{"formula": "Sr12Ga6Sn", "sg": "Im-3, no. 204", "xc": "r²SCAN", "DOS(EF) (with SOC) [per eV per atom]": 0.61}